Task: estimate the PBE+D4 result for the Bi$_{\mathrm{Sb}}$[0] defect (site 3 of 3) in BiSb$_{3}$Te$_{6}$ (Cm, No. 8) (30-atom cell, μ$_{i}$ = μ$_{i}$(pure element)).
Answer: ΔE$_{f}$ -0.30 eV

Q: What does GGA-PBEsol give for the Sn$_{\mathrm{Ge}}$[0] defect in SnGeSeTe (R3m, No. 160) (28-atom cell, μ$_{i}$ = μ$_{i}$(pure element)) (remark: doubtful)?
A: The ΔE$_{f}$ is -0.30 eV.

Task: estimate the GGA-PBE result for a neutral Li vacancy (4-fold site) in Li4ZnCd3As4 (P-43m) (24-atom cell, from the pure elements).
Answer: ΔE$_{f}$ 1.57 eV

Q: What does PET-OMAD-S (machine-learned potential) give for the V$_{\mathrm{Ta}}$[0] defect (site 2 of 3) in ZrTa$_{5}$C$_{6}$ (P-3m1, No. 164) (36-atom cell, μ$_{i}$ = μ$_{i}$(pure element))?
A: The ΔE$_{f}$ is 4.73 eV.

Q: What does GGA-PBEsol give for the Ge$_{\mathrm{Si}}$[0] defect (next to 1 C) in Si$_{2}$CGe (R3m, No. 160) (28-atom cell, μ$_{i}$ = μ$_{i}$(pure element))?
A: The ΔE$_{f}$ is 0.53 eV.

Q: What does DFT-LDA give for the V$_{\mathrm{Si}}$[0] defect in ordered Sn$_{0.75}$Si$_{0.25}$C (P-43m, No. 215) (32-atom cell, μ$_{i}$ = μ$_{i}$(pure element)) (remark: doubtful: it includes the strain energy of another functional's geometry)?
A: The ΔE$_{f}$ is 8.44 eV.

Q: What does GGA-PBEsol give for the V$_{\mathrm{Ru}}$[0] defect in RuGe (Pm-3m, No. 221) (32-atom supercell, Ru-rich conditions)?
A: The ΔE$_{f}$ is 1.43 eV.

Task: estimate the GGA-PBE result for the V$_{\mathrm{C}}$[0] defect (site 1 of 3) in ordered Sn$_{0.2}$Si$_{0.8}$C (I-4m2, No. 119) (50-atom cell, μ$_{i}$ = μ$_{i}$(pure element)).
Answer: ΔE$_{f}$ 4.51 eV

Q: What does GGA-PBE give for the Pt$_{\mathrm{Ag}}$[0] defect in PtAgCu$_{3}$ (R3m, No. 160) (35-atom cell, μ$_{i}$ = μ$_{i}$(pure element))?
A: The ΔE$_{f}$ is -0.17 eV.

Q: What does r2SCAN meta-GGA give for the V$_{\mathrm{H}}$[0] defect in Rb$_{3}$KH$_{2}$F$_{2}$ (I4/mmm, No. 139) (32-atom cell, μ$_{i}$ = μ$_{i}$(pure element))?
A: The ΔE$_{f}$ is 1.14 eV.

Q: What does r2SCAN+rVV10 give for the H$_{\mathrm{i}}$[0] defect in tetragonal tungstic oxide (P4/ncc, No. 130) (32-atom supercell, W-rich conditions)?
A: The ΔE$_{f}$ is -0.29 eV.

Task: estimate the r2SCAN meta-GGA result for a neutral Zr vacancy in Hf3ZrMoWN6 (R3) (48-atom cell, from the pure elements) (remark: doubtful: the cell's symmetry or starting geometry may have kept it from a lower structure).
Answer: ΔE$_{f}$ 1.53 eV